Computed values

Within PBE, a Hf2ZrTa3N6(10-10) slab (P-62m, #189) (9.2-Å-thick slab) is found to have a mean nearest-neighbour distance of 2.139 Å, a slab thickness between the outermost nuclei of 7.652 Å and a shortest interatomic distance of 2.017 Å. a NiFe(11-20) slab (P-6m2, #187) (8.6-Å-thick slab) was studied in PBEsol, where its mean nearest-neighbour distance equals 2.419 Å, its slab thickness between the outermost nuclei equals 7.361 Å and its shortest interatomic distance equals 2.404 Å. Within LDA, a pyrite-type CuS2(0 0 1) slab (8.6-Å-thick slab) is found to have a mean nearest-neighbour distance of 2.136 Å, a slab thickness between the outermost nuclei of 6.891 Å and a shortest interatomic distance of 2.036 Å. A sheet of NbWMoS6 (Cm) (1 layer) was studied in PBE+D3(BJ), where its mean nearest-neighbour distance equals 2.415 Å, its thickness excluding van der Waals radii equals 3.149 Å, its a-axis length equals 3.221 Å and its unit cell dimension b equals 16.74 Å. Within rev-vdW-DF2, a freestanding sheet of CuSnO2 (P4mm, #99) (4-layer) is found to have a mean nearest-neighbour distance of 2.023 Å, a thickness excluding van der Waals radii of 14.88 Å and an average spacing between adjacent layers of 4.437 Å. A (100) film of Ta2Ga3 (about 10 Å thick ({310} on the underlying cubic axes), with Al for the outermost Ga) was studied in PBE, where its mean nearest-neighbour distance equals 2.718 Å, its thickness excluding van der Waals radii equals 8.708 Å and its first-neighbor distance from a substitutional site to the film's host atoms equals 2.654 Å. a Mg2CdO3(10-10) slab (P-3m1, #164) (8.1-Å-thick slab) was studied in PBE, where its mean nearest-neighbour distance equals 2.011 Å, its slab thickness between the outermost nuclei equals 6.986 Å and its shortest interatomic distance equals 1.902 Å. Within PBE, a CsRb4Ca2As3(1 0 0) slab (I4/mmm, #139) (5.5-Å-thick slab) is found to have a mean nearest-neighbour distance of 3.278 Å, a slab thickness between the outermost nuclei of 9.140 Å and a shortest interatomic distance of 2.895 Å. Within PBE, a (10-10) film of Nb2C (about 8 Å thick, with Ta for the outermost Nb) is found to have a mean nearest-neighbour distance of 2.149 Å, a thickness excluding van der Waals radii of 6.738 Å and a first-neighbor distance from a substitutional site to the film's host atoms of 2.098 Å. a WN(10-10) slab (P6_3mc, #186) (10.0-Å-thick slab) was studied in PBEsol, where its mean nearest-neighbour distance equals 1.986 Å, its slab thickness between the outermost nuclei equals 8.696 Å and its shortest interatomic distance equals 1.953 Å. a HfSnO4(0 1 0) slab (P2_1/c, #14) (9.6-Å-thick slab) was studied in r²SCAN, where its mean nearest-neighbour distance equals 2.007 Å, its slab thickness between the outermost nuclei equals 9.209 Å and its shortest interatomic distance equals 1.961 Å. Within PBE+D3(BJ), a freestanding sheet of Sb2Te3 (R-3m, #166) (3-layer) is found to have a mean nearest-neighbour distance of 3.029 Å, a thickness excluding van der Waals radii of 27.42 Å and an average spacing between adjacent layers of 10.03 Å. Within r²SCAN, a La2Ni2In(1 0 0) slab (P4/mbm, #127) (7.5-Å-thick slab) is found to have a mean nearest-neighbour distance of 2.591 Å, a slab thickness between the outermost nuclei of 6.584 Å and a shortest interatomic distance of 2.443 Å. Within PBE, a Ti3MoN2(1 0 0) slab (Imm2, #44) (6.3-Å-thick slab) is found to have a mean nearest-neighbour distance of 2.010 Å, a slab thickness between the outermost nuclei of 4.469 Å and a shortest interatomic distance of 1.960 Å. a SrAgSF(1 0 0) slab (P4/nmm, #129) (8.1-Å-thick slab) was studied in r²SCAN, where its mean nearest-neighbour distance equals 2.464 Å, its slab thickness between the outermost nuclei equals 6.272 Å and its shortest interatomic distance equals 2.354 Å. Within PBE+D3(BJ), a freestanding sheet of PbI2 (P6_3mc, #186) (3-layer) is found to have a mean nearest-neighbour distance of 3.241 Å, a thickness excluding van der Waals radii of 17.80 Å and an average spacing between adjacent layers of 6.999 Å. an AlBNP(11-20) slab (P3m1, #156) (9.5-Å-thick slab) was studied in PBE, where its mean nearest-neighbour distance equals 1.722 Å, its slab thickness between the outermost nuclei equals 8.464 Å and its shortest interatomic distance equals 1.415 Å. Within PBE, a slab cut parallel to the (11-20) plane of YAlO3 (ca. 11 Å thick, outermost oxygen exchanged for selenium) is found to have a mean nearest-neighbour distance of 2.009 Å, a thickness excluding van der Waals radii of 11.59 Å and a first-neighbor distance from a substitutional site to the film's host atoms of 2.441 Å. a HgGeSe2(1 0 0) slab (Pmn2_1, #31) (5.9-Å-thick slab) was studied in PBEsol, where its mean nearest-neighbour distance equals 2.419 Å, its slab thickness between the outermost nuclei equals 4.505 Å and its shortest interatomic distance equals 2.290 Å. an InScAl2O6(0 1 0) slab (P2_1/c, #14) (7.7-Å-thick slab) was studied in PBE, where its mean nearest-neighbour distance equals 1.824 Å, its slab thickness between the outermost nuclei equals 6.657 Å and its shortest interatomic distance equals 1.739 Å. A (100) film of TaGa2Al (about 8 Å thick, with Sn for the outermost Al) was studied in PBEsol, where its mean nearest-neighbour distance equals 2.700 Å, its thickness excluding van der Waals radii equals 6.216 Å and its first-neighbor distance from a substitutional site to the film's host atoms equals 2.848 Å. a TiCoSi(10-10) slab (P-62m, #189) (5.2-Å-thick slab) was studied in PBEsol, where its mean nearest-neighbour distance equals 2.388 Å, its slab thickness between the outermost nuclei equals 4.234 Å and its shortest interatomic distance equals 2.305 Å. The (110) surface of Ti2PtZn (P4mm) (4.6 Å film) was studied in PBE, where its mean nearest-neighbour distance equals 2.597 Å, its slab thickness between the outermost nuclei equals 3.014 Å and its shortest interatomic distance equals 2.500 Å. a ZrRuN2(11-20) slab (R-3m, #166) (10.0-Å-thick slab) was studied in PBE, where its mean nearest-neighbour distance equals 2.129 Å, its slab thickness between the outermost nuclei equals 8.232 Å and its shortest interatomic distance equals 2.091 Å.